DFT results

Crystal	Symmetry	Case	Functional	Mean linear thermal expansion from 300 K to 1600 K in dynamics under a universal potential [10⁻⁶/K]
TiOsP	P-62m	temperature: 1600	PET-MAD	10.8